the reaction HN(CH3)2* → N(CH3)2* + H* on Si-terminated Mo5Si3(110)
functional: optB88-vdW//rev-vdW-DF2
remark: the same calculation in rev-vdW-DF2 missed its lab check
activation energy (Ea) relative to the adsorbed reactant state: 0.86 eV
transition-state energy relative to the gas-phase reactant: -0.28 eV

elementary step SiH2F* → SiH2* + F* at the Co/Si-terminated (100) surface of CoSi
functional: optB88-vdW//rev-vdW-DF2
remark: the same calculation in rev-vdW-DF2 missed its lab check
activation energy (Ea) relative to the adsorbed reactant state: 0.51 eV